Computed values

| Formula | Space group | System | Functional | Remark | Result |
|---|---|---|---|---|---|
| CaCu4As2 | R-3m | - | r2SCAN, from the Fermi surface | - | mean intraband plasma frequency at the r2SCAN level 3.18 eV |
| Co2Te3O8 | C2/c | - | r2SCAN+U | - | calculated direct band gap 3.23 eV; calculated band gap with SOC 3.22 eV |
| LaMoO3 | Pnma | temperature: 300, mass of: La, mass: 88.9 | Boltzmann equation in r2SCAN+U, with La's mass set to 88.9 | - | mean relative phonon linewidth at 300 K (BTE, r2SCAN+U, one element's mass changed) 1.97 %; off-diagonal fraction of the phonon thermal conductivity at 300 K in an r2SCAN+U BTE calculation with the mass of one atomic species changed 7.32 %; relative contribution of four-phonon processes to the scattering of heat-carrying modes at 300 K, from the r²SCAN+U Boltzmann transport equation with the atomic mass of one element modified 8.3 %; Λ_50 at 300 K (phonon BTE, r2SCAN+U, mass of one element changed) 31.0 nm |
| CaSn(AsO4)2 | C2/m | - | DFT (r2SCAN) | - | theoretical density 4.46 g cm⁻³; ΔE vs. competing phases 43 meV per atom; crystal binding energy relative to isolated atoms 4.66 eV atom⁻¹ |
| Al4SbAs3 | P-43m | - | HSEsol | - | calculated direct band gap 1.30 eV; calculated band gap with SOC 1.15 eV; theoretical density 3.93 g cm⁻³; ΔE vs. competing phases 29 meV per atom |
| Y2Zr2N3 | C2/m | - | DFT (r2SCAN) | - | minimum over directions of the phonon-limited resistivity ρ at 300 K (r2SCAN, with SOC correction if any) 42.26 μΩ cm |
| TiGeO4 | Cmmm | - | r2SCAN+rVV10 | - | net magnetization 0.00 μB per atom |
| RbGd2CuS4 | Cmcm | - | hybrid DFT (HSE06) | without scattering by spins | phonon thermal conductivity along a at 300 K from the BTE with HSE06 force constants 3.76 W/m-K; HSE06 phonon thermal conductivity in the b direction at 300 K from Boltzmann transport theory 2.03 W/m-K; c-axis κ_l at T = 300 K obtained by solving the BTE at the HSE06 level 2.14 W/m-K; HSE06-BTE average κ_lat at 300 K with no isotope scattering 2.67 W/m-K; lattice thermal conductivity along the most conductive direction at 300 K from the Boltzmann transport equation with HSE06 3.76 W/m-K |
| ordered BeTe0.6Se0.4 | C2 | temperature: 300 | Boltzmann equation in r2SCAN | - | Tr(κ_L)/3 (r2SCAN, T = 300 K) 35.4 W/m-K; r2SCAN BTE phonon thermal conductivity κ_ph in the direction of poorest heat conduction at 300 K 33.80 W/m-K; ratio of largest to smallest principal lattice thermal conductivity at 300 K from the phonon Boltzmann equation at the r²SCAN level 1.12; mean phonon Γ/ω at 300 K (r2SCAN BTE) 0.29 %; off-diagonal share of the lattice thermal conductivity at 300 K from r2SCAN Boltzmann transport 0.29 % |
| MgTi3Ni4 | R-3m | - | G0W0 from r2SCAN | - | G0W0 electron lifetime at 2 eV 3.11 fs; G₀W₀ IMFP for 2 eV electrons 0.6 nm; G₀W₀ IMFP for 5 eV electrons 0.7 nm; G0W0 quasiparticle lifetime of holes 2 eV below the Fermi level 5.5 fs; inelastic scattering length of holes at 2 eV in the G0W0 approximation 0.6 nm |
| ScZrSn | P4/nmm | - | DFT (r2SCAN) | - | theoretical density 5.93 g cm⁻³; ΔE vs. competing phases 1 meV per atom; crystal binding energy relative to isolated atoms 4.95 eV atom⁻¹; DOS at the Fermi level 0.54 per eV per atom |
| SiS2 | P2_1/c | - | Boltzmann equation in r2SCAN+D4 | - | off-diagonal share of the lattice thermal conductivity at 300 K from r2SCAN Boltzmann transport 2.59 %; directionally averaged lattice thermal conductivity κ_L at 300 K from the r2SCAN phonon BTE 4.52 W/m-K; r2SCAN+vdW average phonon linewidth-to-frequency ratio at 300 K 0.8 %; r2SCAN BTE phonon thermal conductivity κ_ph in the direction of poorest heat conduction at 300 K 1.04 W/m-K; lattice thermal conductivity anisotropy κ_max/κ_min at 300 K (dispersion-corrected r2SCAN) 7.69 |
| SrMg4Sn2 | P4_2/mnm | - | DFT (r2SCAN) | - | volume per atom 26.3 Å^3/atom |
| Ag2ZnGeS4 | Pmn2_1 | - | DFT (r2SCAN) | - | optical dielectric constant 6.33; wavenumber of the lowest optical phonon at the Γ point 32 cm^-1; highest zone-centre phonon wavenumber with the longitudinal-optical (LO) correction 407 cm^-1; mean infrared-active phonon frequency 199 cm^-1 |
| Li2BaGeS4 | I-42m | - | hybrid DFT (HSE06) | - | formation enthalpy -1.40 eV atom⁻¹ |
| Mg6FeO8 | Fm-3m | - | r2SCAN+U | - | theoretical density 3.76 g cm⁻³; ΔE vs. competing phases 19 meV per atom |